| crystal | space group | method | magnetization M [μB per atom] |
|---|---|---|---|
| RbLiReCl6 | Pmmm | r2SCAN+rVV10 | 0.00 |